Relaxed structures from a DFT study of Pd at the coincidence interface of Rh(111) with Al-terminated α-Al2O3(0001)

They can include metastable forms and reference structures, such as a clean host or a free molecule. Learned potentials proposed many of the starting structures, and made any amorphous part.

A periodic cell (PdRh107), relaxed in r2SCAN:
108
Lattice="11.4019 0 0 0 11.4019 0 0 0 11.4019" pbc="T T T"
Rh 3.806 0 0
Pd 7.601 0.001 0
Rh 11.396 0 0
Rh 1.9 1.9 0
Rh 5.686 1.914 0
Rh 9.515 1.914 0
Rh 3.802 3.799 0
Rh 7.601 3.795 0
Rh 11.4 3.799 0
Rh 1.9 5.7 0
Rh 5.7 5.701 0
Rh 9.501 5.7 0
Rh 3.802 7.602 0
Rh 7.601 7.607 0
Rh 11.4 7.602 0
Rh 1.9 9.501 0
Rh 5.686 9.487 0
Rh 9.515 9.487 0
Rh 1.9 0 1.9
Rh 5.686 0 1.914
Rh 9.515 0 1.914
Rh 0.002 1.901 1.902
Rh 3.798 1.901 1.902
Rh 7.601 1.914 1.914
Rh 1.9 3.801 1.901
Rh 5.699 3.803 1.902
Rh 9.502 3.803 1.901
Rh 0.001 5.701 1.901
Rh 3.799 5.701 1.901
Rh 7.601 5.7 1.9
Rh 1.9 7.6 1.901
Rh 5.699 7.599 1.902
Rh 9.502 7.598 1.902
Rh 0.002 9.5 1.902
Rh 3.798 9.5 1.902
Rh 7.601 9.487 1.915
Rh 3.802 0 3.799
Rh 7.601 0 3.795
Rh 11.4 0 3.799
Rh 1.9 1.9 3.802
Rh 5.699 1.901 3.803
Rh 9.502 1.901 3.803
Rh 0 3.801 3.801
Rh 3.8 3.801 3.802
Rh 7.601 3.799 3.799
Rh 1.9 5.701 3.801
Rh 5.7 5.701 3.802
Rh 9.501 5.7 3.802
Rh 0 7.6 3.801
Rh 3.8 7.601 3.801
Rh 7.6 7.603 3.799
Rh 1.9 9.501 3.802
Rh 5.699 9.5 3.803
Rh 9.502 9.5 3.803
Rh 1.9 -0.001 5.701
Rh 5.701 -0.001 5.701
Rh 9.501 0 5.701
Rh 0.001 1.901 5.701
Rh 3.799 1.9 5.701
Rh 7.601 1.9 5.701
Rh 1.9 3.801 5.701
Rh 5.7 3.802 5.701
Rh 9.501 3.801 5.701
Rh 0 5.701 5.701
Rh 3.8 5.701 5.701
Rh 7.601 5.701 5.701
Rh 1.9 7.601 5.701
Rh 5.7 7.6 5.701
Rh 9.501 7.6 5.701
Rh 0 9.501 5.701
Rh 3.799 9.501 5.701
Rh 7.601 9.501 5.701
Rh 3.802 0 7.603
Rh 7.601 0 7.607
Rh 11.4 0 7.603
Rh 1.9 1.9 7.6
Rh 5.699 1.901 7.599
Rh 9.502 1.901 7.599
Rh 0 3.801 7.601
Rh 3.8 3.801 7.601
Rh 7.601 3.799 7.603
Rh 1.9 5.701 7.601
Rh 5.7 5.701 7.6
Rh 9.501 5.7 7.6
Rh 0 7.6 7.6
Rh 3.799 7.601 7.601
Rh 7.601 7.603 7.603
Rh 1.9 9.501 7.6
Rh 5.699 9.5 7.599
Rh 9.502 9.5 7.599
Rh 1.9 -0.001 9.502
Rh 5.686 0 9.488
Rh 9.515 0 9.487
Rh 0.002 1.901 9.5
Rh 3.797 1.901 9.5
Rh 7.601 1.914 9.488
Rh 1.9 3.802 9.501
Rh 5.699 3.803 9.501
Rh 9.502 3.803 9.5
Rh 0.001 5.701 9.502
Rh 3.799 5.701 9.502
Rh 7.601 5.7 9.502
Rh 1.9 7.6 9.502
Rh 5.699 7.598 9.5
Rh 9.502 7.599 9.5
Rh 0.002 9.5 9.5
Rh 3.798 9.5 9.5
Rh 7.601 9.487 9.487

A periodic cell (PdRh108), relaxed in r2SCAN:
109
Lattice="11.4019 0 0 0 11.4019 0 0 0 11.4019" pbc="T T T"
Pd 0.006 1.894 0.009
Rh 2.345 1.893 0.011
Rh 5.707 1.893 0.01
Rh 9.07 1.892 0.009
Rh 3.857 3.864 0.01
Rh 7.558 3.862 0.01
Rh 0.005 4.231 0.009
Rh 1.975 5.743 0.009
Rh 5.707 5.707 0.01
Rh 9.438 5.745 0.011
Rh 0.006 7.594 0.01
Rh 3.82 7.594 0.01
Rh 7.594 7.594 0.01
Rh 1.975 9.443 0.009
Rh 9.439 9.445 0.011
Rh 5.707 9.48 0.01
Rh 0.007 10.958 0.011
Rh 3.856 11.325 0.01
Rh 7.556 11.324 0.01
Rh 1.886 0.014 1.89
Rh 9.53 0.015 1.889
Rh 1.884 3.773 1.888
Rh 5.707 3.81 1.928
Rh 9.529 3.771 1.889
Rh 3.819 5.705 1.924
Rh 7.596 5.705 1.925
Rh 1.924 7.594 1.927
Rh 5.707 7.593 1.91
Rh 9.491 7.593 1.927
Rh 3.818 9.481 1.923
Rh 7.595 9.482 1.925
Rh 5.707 11.377 1.927
Rh 3.857 1.892 1.98
Rh 7.558 1.893 1.98
Rh 0.005 5.743 1.979
Rh 0.005 9.443 1.979
Rh 0.006 1.893 2.348
Rh 5.707 1.893 3.824
Rh 3.819 3.807 3.822
Rh 7.595 3.807 3.823
Rh 1.92 5.706 3.823
Rh 5.707 5.699 3.815
Rh 9.493 5.706 3.823
Rh 0.006 7.593 3.824
Rh 3.812 7.593 3.816
Rh 7.601 7.594 3.816
Rh 1.919 9.481 3.823
Rh 5.707 9.488 3.816
Rh 9.494 9.482 3.822
Rh 3.819 11.381 3.822
Rh 7.595 11.381 3.824
Rh 1.976 1.892 3.86
Rh 9.438 1.893 3.861
Rh 0.007 3.863 3.861
Rh 0.006 11.325 3.86
Rh 0.006 1.893 5.711
Rh 3.82 1.894 5.711
Rh 7.594 1.892 5.711
Rh 1.923 3.81 5.711
Rh 5.707 3.795 5.711
Rh 9.49 3.811 5.71
Rh 0.006 5.707 5.711
Rh 3.811 5.699 5.711
Rh 7.602 5.699 5.711
Rh 1.907 7.593 5.711
Rh 5.707 7.594 5.711
Rh 9.507 7.595 5.711
Rh 0.006 9.48 5.711
Rh 3.812 9.489 5.71
Rh 7.603 9.489 5.711
Rh 1.924 11.376 5.711
Rh 5.707 11.393 5.711
Rh 9.491 11.378 5.711
Rh 1.976 1.893 7.56
Rh 5.707 1.893 7.598
Rh 9.438 1.894 7.561
Rh 3.819 3.807 7.598
Rh 7.595 3.806 7.599
Rh 0.006 3.863 7.562
Rh 1.92 5.705 7.6
Rh 5.707 5.699 7.606
Rh 9.495 5.707 7.598
Rh 0.006 7.594 7.598
Rh 3.812 7.593 7.606
Rh 7.602 7.595 7.606
Rh 1.921 9.482 7.598
Rh 5.707 9.489 7.607
Rh 9.494 9.482 7.599
Rh 0.006 11.324 7.561
Rh 3.819 11.381 7.599
Rh 7.595 11.381 7.6
Rh 0.006 1.892 9.073
Rh 3.856 1.893 9.442
Rh 7.557 1.893 9.442
Rh 0.007 5.744 9.442
Rh 0.007 9.444 9.443
Rh 1.885 0.015 9.533
Rh 9.53 0.012 9.533
Rh 1.884 3.771 9.534
Rh 5.707 3.811 9.494
Rh 9.528 3.772 9.532
Rh 3.819 5.705 9.497
Rh 7.596 5.706 9.498
Rh 1.923 7.594 9.495
Rh 5.707 7.594 9.512
Rh 9.49 7.594 9.495
Rh 3.818 9.482 9.497
Rh 7.595 9.482 9.498
Rh 5.707 11.377 9.494

A periodic cell (Al32O48PdRh83), relaxed in r2SCAN with the first 28 atoms held:
164
Lattice="8.0621 4.6547 0 -8.0621 4.6547 0 0 0 24.9" pbc="T T T"
O 1.308 0.843 20.363
O 2.65 3.04 20.363
O 0.077 3.103 20.363
O -2.723 3.17 20.363
O 5.339 3.17 20.363
O -3.954 5.43 20.363
O -1.381 5.367 20.363
O 4.108 5.43 20.363
O 6.681 5.367 20.363
O 1.308 5.498 20.363
O 2.65 7.694 20.363
O 0.077 7.758 20.363
Al -1.342 2.329 20.955
Al -5.374 4.656 20.955
Al 2.689 4.656 20.955
Al -1.342 6.983 20.955
Rh 0.012 1.549 23.277
Rh 2.687 1.564 23.277
Rh -4.019 3.876 23.277
Rh -1.344 3.892 23.277
Rh 1.336 3.872 23.277
Rh 4.043 3.876 23.277
Rh 6.718 3.892 23.277
Rh -2.695 6.2 23.277
Rh 0.012 6.203 23.277
Rh 2.687 6.219 23.277
Rh 5.367 6.2 23.277
Rh 1.336 8.527 23.277
Rh -1.343 0.788 0.539
Rh -5.374 3.116 0.54
Rh -2.678 3.095 0.538
Rh -0.011 3.099 0.54
Rh 2.689 3.115 0.54
Rh -6.709 5.423 0.54
Rh -4.043 5.426 0.539
Rh -1.342 5.443 0.54
Rh 1.353 5.423 0.54
Rh 4.019 5.426 0.537
Rh -2.678 7.749 0.54
Rh -0.012 7.753 0.539
Rh -0.001 0 2.708
Rh -4.031 2.327 2.708
Rh -1.344 2.328 2.726
Rh 1.344 2.328 2.706
Rh 4.031 2.327 2.709
Rh -5.375 4.655 2.727
Rh -2.688 4.653 2.705
Rh 0.001 4.655 2.709
Rh 2.689 4.656 2.726
Rh 5.374 4.655 2.705
Rh -1.344 6.981 2.727
Rh 1.343 6.982 2.706
Rh -2.688 1.552 4.915
Rh 0.001 1.55 4.914
Rh 2.687 1.551 4.915
Rh -6.717 3.878 4.92
Rh -4.031 3.88 4.914
Rh -1.345 3.88 4.913
Rh 1.341 3.878 4.921
Rh 4.03 3.878 4.913
Rh 6.719 3.878 4.914
Rh -2.688 6.208 4.921
Rh 0 6.206 4.915
Rh 2.685 6.206 4.914
Rh -1.341 0.775 7.111
Rh -5.375 3.103 7.12
Rh -2.688 3.104 7.11
Rh 0.002 3.106 7.114
Rh 2.69 3.103 7.118
Rh -6.717 5.429 7.118
Rh -4.033 5.43 7.119
Rh -1.342 5.43 7.117
Rh 1.345 5.431 7.119
Rh 4.028 5.43 7.11
Rh -2.688 7.753 7.113
Rh -0.002 7.757 7.118
Rh 5.376 4.644 9.248
Rh -0.004 0.002 9.32
Rh -4.037 2.33 9.287
Rh -1.335 2.33 9.259
Rh 1.343 2.328 9.28
Rh -2.687 4.65 9.283
Rh -5.378 4.654 9.297
Rh 0.001 4.654 9.316
Rh 2.69 4.656 9.297
Rh -4.031 6.98 9.316
Rh -1.347 6.981 9.294
Rh 1.341 6.983 9.284
Rh 2.61 1.514 11.483
Rh 0.011 1.629 11.468
Rh 1.407 3.836 11.483
Rh -1.405 3.855 11.471
Rh 4.021 3.939 11.473
Rh -4.034 3.97 11.48
Rh -2.624 6.164 11.483
Rh 2.602 6.16 11.48
Pd 5.413 6.18 11.478
Rh -0.006 6.287 11.483
Rh -1.411 8.483 11.469
Rh 1.414 8.488 11.484
Al -0.009 0.005 13.418
Al 4.029 2.33 13.43
Al -0.007 4.652 13.431
Al 4.04 6.974 13.428
O 2.566 1.521 13.811
O 0.025 1.67 13.818
O -1.467 3.845 13.82
O 1.426 3.792 13.811
O 6.595 3.853 13.815
O -4 3.993 13.81
O 4.062 3.998 13.817
O -2.605 6.118 13.814
O 2.568 6.178 13.811
O 0.03 6.323 13.812
O 1.422 8.449 13.809
O 5.437 6.121 13.903
Al -1.347 2.327 14.809
Al -5.377 4.653 14.788
Al 2.685 4.655 14.792
Al -1.346 6.986 14.791
Al 1.341 2.326 15.05
Al 1.342 6.983 15.047
Al -2.688 4.653 15.054
Al 5.372 4.662 15.068
O -1.333 0.874 16.001
O -2.601 3.061 16.002
O -0.084 3.062 15.981
O -5.368 3.2 15.975
O 2.691 3.198 15.976
O -6.636 5.376 15.978
O -4.12 5.388 15.976
O 1.42 5.378 15.974
O 3.932 5.38 15.998
O -1.338 5.531 15.978
O -2.607 7.705 15.981
O -0.088 7.716 15.977
Al -4.031 2.329 16.919
Al 4.029 2.328 16.916
Al -8.059 4.655 16.919
Al 0 4.656 16.916
Al -1.344 2.327 17.403
Al -5.374 4.656 17.394
Al 2.691 4.658 17.395
Al -1.344 6.983 17.395
O 0.023 1.446 18.191
O 2.771 1.622 18.186
O -4.013 3.774 18.188
O 4.051 3.771 18.188
O 1.244 3.918 18.186
O 6.803 3.948 18.189
O -1.258 3.951 18.191
O 0.02 6.101 18.186
O -2.79 6.242 18.185
O 5.271 6.244 18.192
O 2.769 6.279 18.189
O 1.243 8.571 18.186
Al 1.345 2.329 19.243
Al -2.686 4.656 19.243
Al 5.376 4.655 19.244
Al 1.345 6.983 19.243
Al 0.001 0.002 19.495
Al -4.03 2.328 19.495
Al 4.032 2.328 19.494
Al 0.002 4.656 19.494

A periodic cell (Al32O48PdRh83), relaxed in r2SCAN with the first 28 atoms held:
164
Lattice="8.0621 4.6547 0 -8.0621 4.6547 0 0 0 24.9" pbc="T T T"
O 1.308 0.843 20.363
O 2.65 3.04 20.363
O 0.077 3.103 20.363
O -2.723 3.17 20.363
O 5.339 3.17 20.363
O -3.954 5.43 20.363
O -1.381 5.367 20.363
O 4.108 5.43 20.363
O 6.681 5.367 20.363
O 1.308 5.498 20.363
O 2.65 7.694 20.363
O 0.077 7.758 20.363
Al -1.342 2.329 20.955
Al -5.374 4.656 20.955
Al 2.689 4.656 20.955
Al -1.342 6.983 20.955
Rh 0.012 1.549 23.277
Rh 2.687 1.564 23.277
Rh -4.019 3.876 23.277
Rh -1.344 3.892 23.277
Rh 1.336 3.872 23.277
Rh 4.043 3.876 23.277
Rh 6.718 3.892 23.277
Rh -2.695 6.2 23.277
Rh 0.012 6.203 23.277
Rh 2.687 6.219 23.277
Rh 5.367 6.2 23.277
Rh 1.336 8.527 23.277
Rh -1.343 0.789 0.541
Rh -5.374 3.116 0.54
Rh -2.678 3.096 0.542
Rh -0.012 3.099 0.539
Rh 2.689 3.116 0.542
Rh -6.708 5.423 0.54
Rh -4.043 5.426 0.541
Rh -1.342 5.444 0.542
Rh 1.353 5.423 0.542
Rh 4.019 5.426 0.541
Rh -2.678 7.75 0.54
Rh -0.012 7.753 0.54
Rh 0 0.001 2.71
Rh -4.03 2.327 2.714
Rh -1.343 2.329 2.729
Rh 1.343 2.329 2.708
Rh 4.029 2.327 2.713
Rh -5.374 4.655 2.729
Rh -2.687 4.655 2.707
Rh 0 4.657 2.714
Rh 2.688 4.655 2.729
Rh 5.374 4.655 2.708
Rh -1.344 6.983 2.729
Rh 1.344 6.983 2.708
Rh -2.686 1.551 4.923
Rh 0.001 1.553 4.917
Rh 2.685 1.551 4.922
Rh -6.718 3.88 4.917
Rh -4.032 3.88 4.919
Rh -1.345 3.878 4.919
Rh 1.344 3.879 4.919
Rh 4.032 3.88 4.919
Rh 6.717 3.879 4.917
Rh -2.686 6.207 4.92
Rh 0 6.209 4.922
Rh 2.685 6.207 4.919
Rh -1.354 0.783 7.108
Rh 1.355 0.782 7.108
Rh -5.379 3.107 7.127
Rh -2.691 3.104 7.119
Rh -0.002 3.098 7.127
Rh 2.692 3.106 7.119
Rh 5.38 3.106 7.127
Rh -4.029 5.435 7.119
Rh -1.342 5.427 7.119
Rh 1.343 5.426 7.119
Rh 4.026 5.435 7.119
Rh -0.001 7.746 7.107
Pd 0 0.001 9.326
Rh -4.032 2.328 9.32
Rh -1.353 2.343 9.302
Rh 1.352 2.342 9.288
Rh 4.03 2.328 9.32
Rh -5.359 4.656 9.302
Rh -2.688 4.655 9.284
Rh -0.001 4.655 9.32
Rh 2.686 4.655 9.297
Rh 5.357 4.654 9.288
Rh -1.354 6.968 9.302
Rh 1.351 6.967 9.288
Rh 2.602 1.505 11.483
Rh -0.001 1.662 11.503
Rh -1.423 3.839 11.487
Rh 1.417 3.837 11.486
Rh 6.62 3.824 11.502
Rh -4.029 3.965 11.487
Rh 4.027 3.965 11.487
Rh -2.617 6.159 11.487
Rh 2.611 6.161 11.487
Rh 5.455 6.157 11.482
Rh -0.001 6.301 11.482
Rh 1.437 8.477 11.503
Al 0 0.001 13.409
Al -4.03 2.327 13.419
Al 4.03 2.327 13.42
Al 0 4.657 13.419
O 2.569 1.523 13.818
O 0.033 1.667 13.816
O 1.427 3.793 13.819
O -1.46 3.852 13.818
O 6.602 3.851 13.816
O -3.997 3.995 13.819
O 4.064 3.995 13.818
O -2.605 6.12 13.819
O 5.459 6.119 13.818
O 2.571 6.178 13.818
O 0.034 6.324 13.818
O 1.427 8.448 13.816
Al -1.343 2.328 14.794
Al -5.374 4.655 14.794
Al 2.688 4.655 14.795
Al -1.343 6.983 14.794
Al 1.344 2.328 15.053
Al -2.687 4.655 15.053
Al 5.375 4.656 15.053
Al 1.344 6.983 15.053
O -1.337 0.874 15.98
O -2.605 3.05 15.98
O -0.087 3.06 15.98
O -5.369 3.201 15.98
O 2.694 3.201 15.981
O -6.636 5.378 15.98
O -4.118 5.388 15.981
O 1.426 5.378 15.98
O 3.944 5.388 15.98
O -1.337 5.529 15.98
O -2.605 7.705 15.98
O -0.087 7.715 15.98
Al 0.001 0.001 16.916
Al -4.03 2.328 16.917
Al 4.032 2.328 16.917
Al 0.001 4.655 16.917
Al -1.343 2.328 17.397
Al -5.374 4.656 17.396
Al 2.688 4.656 17.397
Al -1.343 6.983 17.396
O 0.02 1.446 18.186
O 2.771 1.623 18.187
O -4.011 3.773 18.186
O 4.052 3.773 18.186
O 1.242 3.917 18.187
O -1.26 3.95 18.187
O 6.802 3.95 18.186
O 0.021 6.1 18.186
O -2.789 6.244 18.186
O 5.273 6.244 18.187
O 2.771 6.278 18.187
O 1.242 8.571 18.186
Al 1.345 2.329 19.243
Al -2.686 4.656 19.243
Al 5.376 4.656 19.243
Al 1.345 6.983 19.243
Al 0.001 0.001 19.494
Al -4.03 2.328 19.495
Al 4.032 2.328 19.495
Al 0.001 4.656 19.495

A periodic cell (Al32O48PdRh83), relaxed in r2SCAN with the first 28 atoms held:
164
Lattice="8.0621 4.6547 0 -8.0621 4.6547 0 0 0 24.9" pbc="T T T"
O 1.308 0.843 20.363
O 2.65 3.04 20.363
O 0.077 3.103 20.363
O -2.723 3.17 20.363
O 5.339 3.17 20.363
O -3.954 5.43 20.363
O -1.381 5.367 20.363
O 4.108 5.43 20.363
O 6.681 5.367 20.363
O 1.308 5.498 20.363
O 2.65 7.694 20.363
O 0.077 7.758 20.363
Al -1.342 2.329 20.955
Al -5.374 4.656 20.955
Al 2.689 4.656 20.955
Al -1.342 6.983 20.955
Rh 0.012 1.549 23.277
Rh 2.687 1.564 23.277
Rh -4.019 3.876 23.277
Rh -1.344 3.892 23.277
Rh 1.336 3.872 23.277
Rh 4.043 3.876 23.277
Rh 6.718 3.892 23.277
Rh -2.695 6.2 23.277
Rh 0.012 6.203 23.277
Rh 2.687 6.219 23.277
Rh 5.367 6.2 23.277
Rh 1.336 8.527 23.277
Rh -1.342 0.789 0.539
Rh -5.374 3.116 0.541
Rh -2.677 3.096 0.541
Rh -0.012 3.099 0.54
Rh 2.689 3.116 0.54
Rh -6.708 5.423 0.54
Rh -4.043 5.426 0.538
Rh -1.343 5.443 0.541
Rh 1.354 5.423 0.539
Rh 4.02 5.426 0.541
Rh -2.677 7.751 0.541
Rh -0.011 7.753 0.541
Rh -0.001 0 2.71
Rh -4.031 2.328 2.71
Rh -1.344 2.327 2.728
Rh 1.344 2.328 2.706
Rh 4.032 2.327 2.71
Rh -5.373 4.655 2.728
Rh -2.686 4.654 2.711
Rh 0 4.656 2.71
Rh 2.688 4.657 2.728
Rh 5.373 4.654 2.71
Rh -1.343 6.983 2.728
Rh 1.344 6.984 2.711
Rh -2.687 1.553 4.92
Rh 0 1.552 4.915
Rh 2.688 1.551 4.915
Rh -6.719 3.881 4.922
Rh -4.031 3.879 4.919
Rh -1.343 3.879 4.921
Rh 1.344 3.88 4.916
Rh 4.031 3.879 4.921
Rh 6.719 3.879 4.918
Rh -2.688 6.208 4.919
Rh 0 6.206 4.918
Rh 2.687 6.206 4.919
Rh -1.337 0.779 7.127
Rh -2.691 3.105 7.119
Rh -0.015 3.111 7.101
Rh 2.702 3.112 7.101
Rh 5.379 3.106 7.12
Rh -6.718 5.414 7.101
Rh -4.037 5.435 7.127
Rh -1.347 5.433 7.12
Rh 1.343 5.424 7.127
Rh 4.034 5.433 7.119
Rh -0.001 7.754 7.12
Rh 2.688 7.754 7.119
Rh -4.032 2.328 9.321
Rh -1.36 2.328 9.302
Pd 1.343 2.327 9.267
Rh -5.369 4.642 9.301
Rh -2.688 4.654 9.286
Rh -0.008 4.667 9.323
Rh 2.695 4.668 9.301
Rh 5.374 4.654 9.286
Rh -4.016 6.983 9.323
Rh -1.345 6.982 9.301
Rh 1.343 6.982 9.286
Rh -0.008 9.296 9.323
Rh -0.006 1.627 11.498
Rh -6.643 3.84 11.481
Rh -1.417 3.83 11.481
Rh 1.409 3.844 11.498
Rh 6.637 3.835 11.488
Rh -4.029 3.965 11.486
Rh 4.023 3.964 11.482
Rh -5.44 6.164 11.499
Rh -2.612 6.158 11.487
Rh 2.608 6.165 11.485
Rh 5.446 6.159 11.486
Rh 0 6.296 11.487
Al 0 0.003 13.424
Al -4.031 2.328 13.42
Al 4.03 2.326 13.424
Al 0.003 4.654 13.424
O 2.568 1.524 13.824
O 0.036 1.67 13.824
O 1.428 3.789 13.825
O 6.601 3.85 13.816
O -1.46 3.851 13.818
O -3.997 3.995 13.818
O 4.065 3.994 13.818
O -2.603 6.119 13.817
O 5.459 6.12 13.818
O 2.57 6.178 13.818
O 0.034 6.323 13.817
O 1.427 8.447 13.818
Al -1.344 2.328 14.795
Al -5.375 4.655 14.795
Al 2.688 4.655 14.795
Al -1.343 6.982 14.794
Al 1.344 2.328 15.058
Al -2.687 4.655 15.053
Al 5.375 4.655 15.053
Al 1.344 6.983 15.053
O -1.338 0.873 15.98
O -2.605 3.05 15.981
O -0.088 3.06 15.984
O -5.368 3.201 15.981
O 2.694 3.202 15.984
O -6.636 5.377 15.984
O -4.117 5.387 15.981
O 1.426 5.378 15.981
O 3.945 5.388 15.981
O -1.337 5.529 15.98
O -2.605 7.705 15.98
O -0.087 7.715 15.98
Al 0 0.001 16.918
Al -4.03 2.328 16.917
Al 4.032 2.328 16.918
Al 0.001 4.656 16.918
Al -1.342 2.329 17.397
Al -5.374 4.655 17.397
Al 2.689 4.655 17.397
Al -1.343 6.983 17.396
O 0.02 1.445 18.188
O 2.772 1.623 18.188
O -4.011 3.773 18.187
O 4.052 3.773 18.187
O 1.242 3.917 18.188
O -1.26 3.951 18.188
O 6.802 3.95 18.187
O 0.02 6.101 18.187
O -2.789 6.244 18.187
O 5.273 6.244 18.187
O 2.771 6.277 18.187
O 1.242 8.571 18.188
Al 1.345 2.329 19.244
Al -2.686 4.656 19.244
Al 5.376 4.656 19.244
Al 1.345 6.983 19.244
Al 0.001 0.001 19.495
Al -4.03 2.328 19.495
Al 4.032 2.328 19.495
Al 0.001 4.656 19.495

A periodic cell (Al32O48PdRh83), relaxed in r2SCAN with the first 28 atoms held:
164
Lattice="8.0621 4.6547 0 -8.0621 4.6547 0 0 0 24.9" pbc="T T T"
O 1.308 0.843 20.363
O 2.65 3.04 20.363
O 0.077 3.103 20.363
O -2.723 3.17 20.363
O 5.339 3.17 20.363
O -3.954 5.43 20.363
O -1.381 5.367 20.363
O 4.108 5.43 20.363
O 6.681 5.367 20.363
O 1.308 5.498 20.363
O 2.65 7.694 20.363
O 0.077 7.758 20.363
Al -1.342 2.329 20.955
Al -5.374 4.656 20.955
Al 2.689 4.656 20.955
Al -1.342 6.983 20.955
Rh 0.012 1.549 23.277
Rh 2.687 1.564 23.277
Rh -4.019 3.876 23.277
Rh -1.344 3.892 23.277
Rh 1.336 3.872 23.277
Rh 4.043 3.876 23.277
Rh 6.718 3.892 23.277
Rh -2.695 6.2 23.277
Rh 0.012 6.203 23.277
Rh 2.687 6.219 23.277
Rh 5.367 6.2 23.277
Rh 1.336 8.527 23.277
Rh -1.342 0.789 0.54
Rh -5.374 3.117 0.541
Rh -2.678 3.096 0.54
Rh -0.012 3.099 0.539
Rh 2.688 3.116 0.541
Rh -6.708 5.423 0.539
Rh -4.043 5.426 0.541
Rh -1.343 5.444 0.539
Rh 1.354 5.423 0.541
Rh 4.019 5.426 0.539
Rh -2.677 7.75 0.541
Rh -0.012 7.753 0.541
Rh 0.001 0 2.71
Rh -4.032 2.327 2.71
Rh -1.343 2.328 2.727
Rh 1.344 2.327 2.707
Rh 4.031 2.328 2.71
Rh -5.373 4.655 2.732
Rh -2.687 4.656 2.707
Rh 0 4.656 2.71
Rh 2.686 4.654 2.732
Rh 5.373 4.655 2.707
Rh -1.344 6.984 2.732
Rh 1.343 6.983 2.707
Rh -2.688 1.551 4.916
Rh 0.001 1.552 4.915
Rh 2.686 1.552 4.919
Rh -6.72 3.879 4.919
Rh -4.029 3.878 4.921
Rh -1.345 3.88 4.915
Rh 1.342 3.879 4.922
Rh 4.032 3.879 4.919
Rh 6.718 3.881 4.921
Rh -2.688 6.206 4.92
Rh 0.001 6.205 4.918
Rh 2.687 6.208 4.919
Rh 1.339 0.777 7.127
Rh -5.378 3.107 7.12
Rh -2.7 3.111 7.101
Rh 0.012 3.111 7.102
Rh 2.692 3.107 7.119
Rh -4.037 5.433 7.119
Rh -1.342 5.426 7.127
Rh 1.348 5.431 7.12
Rh 4.034 5.435 7.127
Rh 6.718 5.416 7.101
Rh -2.687 7.752 7.119
Rh -0.002 7.754 7.12
Pd -1.345 2.328 9.278
Rh 1.358 2.328 9.288
Rh 4.031 2.327 9.321
Rh 5.367 4.641 9.288
Rh -5.376 4.654 9.3
Rh -2.696 4.667 9.288
Rh 0.007 4.667 9.323
Rh 2.686 4.655 9.3
Rh -1.344 6.983 9.3
Rh 1.343 6.981 9.287
Rh 4.016 6.982 9.323
Rh 0.007 9.297 9.323
Rh 2.61 1.506 11.485
Rh 0.006 1.625 11.499
Rh -1.414 3.848 11.499
Rh 1.411 3.827 11.481
Rh 6.638 3.843 11.482
Rh -4.025 3.963 11.481
Rh 4.028 3.965 11.485
Rh -2.614 6.163 11.485
Rh 2.607 6.161 11.488
Rh 5.433 6.161 11.498
Rh -0.001 6.295 11.487
Rh 1.419 8.486 11.487
Al 0.001 0.003 13.425
Al -4.029 2.326 13.424
Al 4.031 2.328 13.42
Al -0.002 4.655 13.424
O 2.57 1.523 13.818
O 0.032 1.67 13.824
O -1.462 3.848 13.823
O 1.427 3.793 13.818
O 6.602 3.851 13.817
O -3.997 3.994 13.818
O 4.065 3.995 13.818
O -2.604 6.12 13.818
O 5.461 6.12 13.824
O 2.57 6.177 13.816
O 0.033 6.324 13.817
O 1.428 8.447 13.817
Al -1.343 2.328 14.8
Al -5.374 4.655 14.794
Al 2.687 4.655 14.794
Al -1.344 6.983 14.794
Al 1.344 2.329 15.054
Al -2.687 4.655 15.054
Al 5.376 4.655 15.054
Al 1.344 6.983 15.053
O -1.338 0.873 15.984
O -2.606 3.051 15.984
O -0.086 3.06 15.984
O -5.368 3.201 15.98
O 2.694 3.201 15.981
O -6.636 5.377 15.98
O -4.118 5.387 15.981
O 1.425 5.378 15.98
O 3.944 5.388 15.98
O -1.337 5.529 15.98
O -2.605 7.705 15.981
O -0.086 7.715 15.98
Al 0.001 0.001 16.918
Al -4.031 2.328 16.918
Al 4.032 2.328 16.917
Al 0.001 4.656 16.918
Al -1.343 2.328 17.399
Al -5.374 4.656 17.397
Al 2.688 4.655 17.397
Al -1.343 6.983 17.397
O 0.021 1.445 18.188
O 2.771 1.623 18.187
O -4.011 3.773 18.187
O 4.052 3.773 18.187
O 1.242 3.917 18.187
O 6.803 3.95 18.187
O -1.26 3.95 18.188
O 0.02 6.101 18.187
O -2.789 6.244 18.187
O 5.273 6.244 18.188
O 2.771 6.277 18.187
O 1.242 8.571 18.187
Al 1.345 2.329 19.244
Al -2.686 4.656 19.244
Al 5.376 4.655 19.244
Al 1.345 6.983 19.243
Al 0.001 0.001 19.495
Al -4.03 2.328 19.495
Al 4.032 2.328 19.495
Al 0.001 4.656 19.495
